Computed values

formula; symmetry; theory; C44 [GPa]; C55 [GPa]; C66 [GPa]
K2HgS2; Pbcm; r2SCAN+rVV10; 11.0; 8.1; 8.1
olivine-type MgLiAsO4; -; r2SCAN; 44.7; 58.3; 57.6